{"formula": "low-density a-InGaZnO4 (ρ = 5.24 g/cm³)", "case": "In atom (with a share of the trapped electrons; neighbours O at 2.11, 2.12, 2.15 and 2.42 Å; nearest metal Zn at 2.73 Å; 1.71 Å from the defect) at an O vacancy (charge 0; the missing O was bonded to 2 In and 2 Zn; nearest metals In at 1.7 Å, Zn at 1.9 Å, In at 2.1 Å, Zn at 2.1 Å and Ga at 3.4 Å)", "xc": "r2SCAN", "remark": "such values missed their lab check, which had only other elements; a learned potential made the glass", "nuclear quadrupole interaction constant C_Q(¹¹⁵In) [MHz]": -269, "quadrupolar asymmetry parameter ηQ": 0.50}